Simulation summary

C (#194), layered graphitic form, fully relaxed shear deformation on the (0001)[2-1-10] slip system by optB88-vdW (remark: not checked against measurements; so low a stress is rough, and there may be a later peak) => engineering shear strain γ at the ideal shear strength 8.8 %
AlRu (#221), (001)[100] shear loading, all other σ_ij = 0 by RPBE (remark: not checked against measurements; in r2SCAN an instability sets in before the peak) => engineering shear strain γ at the ideal shear strength 28 %